Simulation summary

Compound  Space group  Functional  Volume [Å³/atom]
Rb2AuBr4  P4/mmm  PET-OMAD-S (machine-learned potential)  36.1
Hf₃P  Cmcm, no. 63  PET-MAD-S 1.6 (machine-learned potential)  19.1
Sn₄GeS₄Se₆  Cm, no. 8  r2SCAN+D3(BJ)-ATM  24.7
ZrTi5NbBi  Amm2  GGA-PBEsol  18.2